Calculated properties

formula; space group; case; theory; remark; result
tantalum nitride Ta₄N₃; I4/mmm; K_Ta defect, vacancy-ordered rock-salt structure, lowest-energy inequivalent site; r2SCAN; "not checked against measurements; the ideal crystal is unstable in this method"; solution energy (against bulk K and bulk Ta) 3.44 eV
SiH3(NMe2) adsorbed on α-cristobalite SiO2(101) with 4.9 OCH3 per nm²; -; molecular adsorption, coverage 0.61 nm⁻²; rev-vdW-DF2//r2SCAN+rVV10; "not checked against measurements; at best metastable, as a reacted form is lower in r2SCAN+rVV10"; adsorption energy (negative if bound) -0.35 eV